Computed values

## m-zirconium oxide, gallium substituting for zirconium, charge +2, spin 3/2, about C1 symmetry, nucleus: O with 3 Zr at 2.18 to 2.24 Å, 2.62 Å from the atom with the most spin
r2SCAN on HSE06 geometries results
remark: a lower, rearranged state exists; in a test radical the isotropic part was over 25% off the all-electron value
isotropic ¹⁷O hyperfine coupling a: -29.3 MHz
axial ¹⁷O hyperfine coupling b (A∥ = a + 2b): -36.5 MHz

## single Si vacancy in the near-interface region of HfSiO$_4$ on (001)-oriented Si, HfSiO$_4$/Si(001) interface 1 at the upper face of the Si, 8.6 Å deep in Si, site with Si coordination number 4
HSE06 results
remark: one site in one model; one charge is only metastable; a nearby site is lower; a lower state of another sort isn't counted; this method missed its lab check
vertical level above valence band of Si (charge +2 to +1): -0.09 eV
relaxation energy after the vertical transition (charge +2 to +1): 0.13 eV
vertical level above valence band of Si (charge +1 to +2): -0.36 eV
relaxation energy after the vertical transition (charge +1 to +2): 0.13 eV
mass-weighted displacement ΔQ between the charge states (+2/+1): 2.2 amu^½ Å

## 4H-SiC (P63mc), Sc on Si's site next to interstitial O, 4H polytype, charge 0, spin 1/2, on the quasi-cubic site of Si, about Cs symmetry, nucleus: Si with 1 O at 1.66 Å and 3 C at 1.84 to 1.86 Å, 2.66 Å from the atom with the most spin
PBEsol on HSE06 geometries results
net spin on the atom (in its Voronoi cell): 0.014 electrons

## polar o-phase (Pca21) Hf$_{0.5}$Zr$_{0.5}$O$_2$ (111) layer between two grounded Ir (111) contacts, 6 cation planes thick, ordered alloy, fcc Ir strained to fit the film, abrupt single-domain model, polarization counted from cubic fluorite, with 1/2 O removed and 1/2 N added for each outermost cation at its top interface, polarized away from the top interface
RPBE on r2SCAN+rVV10 geometries results
remark: not checked against measurements
out-of-plane electric field in the film (negative if it opposes the polarization): 1.9 MV/cm

## reaction TiCpCl3* → TiCpCl2* + Cl* on Al-terminated γ-TiAl(110) precovered with 17.5 Al per nm², cell cross-section 1.37 nm^2
harmonic transition-state theory on r2SCAN+rVV10//rev-vdW-DF2 results
remark: the same calculation in rev-vdW-DF2 missed its lab check on clean surfaces' barriers; the energy of spin polarization is rev-vdW-DF2's; an adsorbed state may be short-lived; the slab's lower magnetic state isn't used; may be too fast, as any rise to the separated fragments isn't counted
log10 of the forward rate constant in s⁻¹ (200 °C): 11.9
log10 of the forward rate constant in s⁻¹ (300 °C): 12.0
log10 of the forward rate constant in s⁻¹ (400 °C): 12.1

## sapphire (aluminium oxide), silicon substituting for aluminum paired with zirconium substituting for aluminum, charge -1, spin 1/2, about C1 symmetry, nucleus: Zr with 6 O at 2.10 to 2.23 Å, part of the defect and with the most spin
PBEsol on HSE06 geometries results
remark: this charge is never the stable one
net spin on the atom (in its Voronoi cell): 0.538 electrons

## shorted FeCAP made of (111)-oriented Pca21 HfO$_2$ and Ru(0001) electrodes, 6 cation planes thick, hcp Ru strained to fit the film, abrupt single-domain model, polarization counted from cubic fluorite, with 1/2 H added for each outermost cation at its top interface, polarized away from the top interface, at the interface that the polarization points toward
r2SCAN+rVV10 results
remark: not checked against measurements
distance from the film's outermost cations to the electrode's first plane: 2.80 Å
buckling of the electrode's first plane: 0.16 Å
Bader charge of the nearer half of the electrode: -0.76 e/nm²
mean Bader charge of the film's outermost O: -1.27 e
greatest height of the film's O beyond its outermost cations: 0.79 Å

## reconstructed m-HfO$_2$(001) (initially bare) with 8.5 per nm² of O→2 F substitutions, recoil ejection of F from the surface, 16.88 eV F recoil perpendicular to and away from the surface, site 2.54 Å below the outermost atom, 3 F–Hf surface bonds, cell area 1.06 nm², 0 K, one run
r2SCAN molecular dynamics results
gain in potential energy (at 4.15 fs): 0.68 eV
gain in potential energy (at 8.45 fs): 2.76 eV
gain in potential energy (at 12.41 fs): 5.73 eV
gain in potential energy (at 18.17 fs): 6.42 eV
gain in potential energy (at 26.01 fs): 6.31 eV
gain in potential energy (at 34.91 fs): 8.13 eV